Computed values

MgHg4Se3Te2 (space group R3m)
functional: PBEsol
volume: 30.6 Å³/atom

Al2Ga5SbAs6 (space group #160)
functional: MACE-MPA-0 (machine-learned potential)
volume: 24.3 Å³/atom

ordered Sn0.5Ge0.2Si0.3 (space group #160)
functional: PBEsol
density of states within about 0.2 eV of the Fermi level: 0.190 states/eV per atom

ordered NaInTe0.5Se1.5 (space group #5)
functional: r²SCAN
theoretical smallest direct gap: 1.890 eV

ordered In0.4Ga0.4Al0.2As (space group #160)
functional: BEEF-vdW
volume: 26.4 Å³/atom

PtTe (space group P42/mmc)
functional: PBEsol
resistivity times mean free path, ρλ (along c): 64.03 10⁻¹⁶ Ω m²

Ta3NbCo4Ge4 (space group P-43m), -0.5% uniaxial strain along [110]
functional: PBEsol
energy relative to the unstrained cell: 0.329 meV/atom
uniaxial stress, positive in tension: -1.407 GPa

H2InBr5 (space group #1)
functional: r2SCAN+D3(BJ)
hole mass (harmonic mean over directions): 1.384 m_e